When a neutral iron-on-silicon antisite defect (Fe_Si) (3-fold site) in FeLaSi2 [P2_1/m] (32-atom cell, from the pure elements) is calculated with GGA-PBEsol, the formation energy is 2.11 eV. When a neutral Se vacancy (site 7 of 8) in NbW2MoSe8 [Cm] (24-atom cell, from the pure elements) is calculated with rVV10, the formation energy is 2.40 eV. We ran r2SCAN+rVV10 on a neutral Mn vacancy in ZrMnZn4 [F-43m] (24-atom cell, from the pure elements) (remark: doubtful: it includes the strain energy of another functional's geometry) and found that its formation energy is 1.67 eV. When a neutral vacancy on the sulfur sublattice (V_S) (next to 2 O) in K2S2O5 [P2_1/m] (36-atom cell, from the pure elements) is calculated with r2SCAN meta-GGA, the formation energy is 3.31 eV. When a neutral vacancy on the hafnium sublattice (V_Hf) in ordered Hf0.25Zr0.75Co [Pmmm] (32-atom cell, from the pure elements) is calculated with PET-OMat-S (machine-learned potential), the formation energy is 1.85 eV. When a neutral vacancy on the zinc sublattice (V_Zn) (site 3 of 4) in Zn2CdSe2Te [Cm] (36-atom cell, from the pure elements) is calculated with r2SCAN+D4 (remark: doubtful: it includes the strain energy of another functional's geometry), the formation energy is 3.39 eV. When a neutral vacancy on the nitrogen sublattice (V_N) (site 2 of 2) in Ga3Sc2YN6 [C2/m] (36-atom cell, from the pure elements) is calculated with PET-OMat-S+D3(BJ) (machine-learned potential), the formation energy is 3.16 eV. When a neutral gallium-on-indium antisite defect (Ga_In) (site 2 of 3) in GaIn6ScN8 [C2/m] (32-atom cell, from the pure elements) is calculated with MACE-MPA-0 (machine-learned potential), the formation energy is -0.44 eV. We ran HSE06 hybrid DFT on a neutral Y vacancy (6-fold site) in Y3Al2 [P4/mbm] (30-atom cell, Y-rich) (remark: doubtful: it includes the strain energy of another functional's geometry) and found that its formation energy is 3.46 eV. We ran PET-MAD-S 1.6 (machine-learned potential) on a neutral Rh-on-Y antisite in YRhZn [P31m] (27-atom cell, from the pure elements) and found that its formation energy is 2.60 eV. We ran PET-OMat-S (machine-learned potential) on a neutral rhodium-on-silver antisite defect (Rh_Ag) in AgRh2Se4 [I4_1/amd] (28-atom cell, from the pure elements) and found that its formation energy is 0.17 eV. When a neutral vacancy on the sulfur sublattice (V_S) (site 3 of 5) in Zn4Mg2S5Se [Cm] (36-atom cell, from the pure elements) is calculated with HSE06 hybrid DFT (remark: doubtful: it includes the strain energy of another functional's geometry), the formation energy is 3.91 eV.